Simulation summary

## GeSi3 [Pmc21], Ga on the Ge site (GaGe), 1 out of 8
DFT-r2SCAN results
substitution energy: 0.50 eV

## SnSi3C4 [P3m1], Ge substituting for Si (site 2 of 3), 1 in 12
PET-MAD-S 1.6+D3(BJ) (machine-learned potential) results
substitution energy: 1.23 eV

## GaAlAsSb [P3m1], Sn on the Ga site (SnGa), 1 out of 9
DFT-PBE results
remark: doubtful
substitution energy: 0.70 eV

## PbCdSSe [R3m], Bi on the Pb site (BiPb), 1 out of 7
DFT-r2SCAN results
remark: doubtful: it includes the strain energy of another functional's geometry
substitution energy: 1.37 eV